Formula  Space group  Functional  Remark  Energy of mixing from Ba3SrO4 and Pb3SrO4 in the Cmmm structure [meV/atom]
Ba2PbSrO4  Cmmm  MACE-MPA-0 (machine-learned potential)  doubtful: the cell and its end members may not have kept one structure  -3.323